Simulation summary

Calculations on Lu<sub>2</sub>MgSiO<sub>6</sub> (R-3, rhombohedral) with r2SCAN yield a conduction-band effective mass of 0.43 m₀. Calculations on Au<sub>3</sub>K<sub>2</sub>RbCs<sub>3</sub>Cl<sub>3</sub> (Cm, monoclinic) with SCAN+rVV10 yield a conduction-band effective mass of 0.45 m₀. Calculations on LaSi<sub>2</sub>NbO<sub>8</sub> (I-4, tetragonal) with r2SCAN (remark: doubtful) yield a conduction-band effective mass of 4.43 m₀. Calculations on ordered Cd<sub>0.2</sub>Mg<sub>0.8</sub>O (I-4m2, tetragonal) with LDA yield a conduction-band effective mass of 0.34 m₀.